Calculated properties

Task: estimate the HSE result for Mg on Al's site in theta-Al2O3 (C2/m) (charge +1, spin 1, on the Al site with 6 O at a mean 1.93 Å, about Cs symmetry, nucleus: Mg with 6 O at 1.94 to 2.12 Å, part of the defect, 2.11 Å from the atom with the most spin).
Answer: C_Q(²⁵Mg) -10.2 MHz, nuclear quadrupole coupling asymmetry η 0.66, spin-up minus spin-down electron count in the atom's Voronoi cell -0.007 electrons, l = 0 projected spin population in the atom's PAW sphere -0.002 electrons, net p-electron spin within the atom's projector augmented-wave sphere -0.002 electrons and d contribution to the site's PAW-sphere spin magnetisation -0.001 electrons

Task: estimate the r2SCAN on HSE06 geometries result for B on Mg's site next to Na on Mg's site in MgO (Fm-3m) (charge +1, spin 1/2, about C1 symmetry, nucleus: Mg with 6 O at 2.05 to 2.15 Å, 2.15 Å from the atom with the most spin).
Answer: C_Q(²⁵Mg) 3.33 MHz and spin-up minus spin-down electron count in the atom's Voronoi cell -0.005 electrons